Compound, Space group, Functional, Cell volume per atom [A^3/atom]
Sr2MgIr, R3m, r²SCAN+rVV10, 34.2
Ti6NiTe2, P-62m, r2SCAN, 17.4
MgGa6, P4/mmm, r2SCAN, 18.5
Fe2Ni2Pd2Pt, C2/m, r2SCAN, 13.1
Cs3K2AuBi2, R-3m, r²SCAN+rVV10, 41.8
VNi4P16, C2/c, r2SCAN, 14.3
Rb2InP, Amm2, r²SCAN+rVV10, 37.0
La3BC2F2, Pnma, r2SCAN, 17.7
ScPd2Al, P6_3/mmc, r2SCAN, 17.0
La8ScMg2, C2/m, r2SCAN, 33.9
Sc2ZrNiIr2Al3, Amm2, r2SCAN, 16.6
LiV2(PO4)(P2O7), C2, r²SCAN+U, 11.6
LaZn3Ga3, P2_1/m, r2SCAN, 18.7
YCu2Zn4, I4/mmm, r2SCAN, 15.1
La4MgSi3O13, P6_3, r2SCAN, 13.2
Rh13Al2, P-1, r2SCAN, 13.7